Simulation summary

Q: What does SevenNet-l3i5 (machine-learned potential) give for Mn6N (P-31m) (biaxial ε∥ = -1.6%, (0001) plane)?
A: The volume per atom is 10.2 A^3/atom.

Q: What does DFT (PBEsol) give for LiPSr (R-3m)?
A: The elastic-constant Debye temperature TD is 272.4 K.